crystal & symmetry & case & theory & defect formation enthalpy ΔHf [eV] \\
\hline
Ti2NbSi6 & C222 & neutral silicon-site vacancy (14-fold site), 36-atom cell, chemical potentials of the pure elements & r²SCAN & 2.81 \\